Calculated properties

Q: What does BEEF-vdW on rescaled rev-vdW-DF2 geometries give for diffusion of subsurface P toward the Si-terminated CoSi2(111) surface (2.0 P atoms/nm², from the lowest-energy site at a depth of 2.58–5.16 Å to the lowest-energy site within 2.58 Å below the surface) (remark: not checked against measurements; the thin clean slab is slightly more stable with its upper planes slid; metastable, as a structure with a displaced host atom lies over 1 eV lower; a whole plane shifted sideways, so it may depend on the slab's size; the saddle leads to a state with a displaced host atom; not the effective barrier, as the route passes a lower minimum that would trap the atom)?
A: The saddle-point energy relative to the initial site, ZPE not included is 0.64 eV.

Task: estimate the RPBE on rescaled rev-vdW-DF2 geometries result for hydrogen in-diffusion at the Ni-terminated δ-Ni2Si(100) surface (axis order b < a < c, weakest-bound atom of the adsorbed H layer, 9.6 nm⁻² or 5 per cell, with the others on the surface, most stable site (depth ≤ 2.15 Å) to most stable site (depth 2.15–4.3 Å)) (remark: not checked against measurements; not the effective barrier, as the route passes a lower minimum that would trap the atom).
Answer: saddle-point energy relative to the initial site, ZPE not included 0.60 eV